Calculated properties

Fr2H2Se (space group C2/c, #15) was studied in r2SCAN+rVV10 shifted to the HSE06 gap, where its onset of direct absorption at 1 per μm equals 3.56 eV, its computed onset above band gap equals 0.36 eV, its onset of direct absorption at 10 per μm equals 3.85 eV, its direct absorption at 589 nm equals 0.00 per μm and its efficiency of an ideal solar cell 0.5 μm thick by direct absorption equals 0.9 %.

Rb2MnSe2 (space group Ibam, #72) was studied in r2SCAN+rVV10, where its bulk over shear modulus equals 2.82, its longitudinal sound speed equals 3.01 km/s, its transverse sound speed equals 1.47 km/s, its mean sound speed equals 1.66 km/s, its Debye temperature equals 155 K and its minimum lattice thermal conductivity equals 0.33 W/(m K).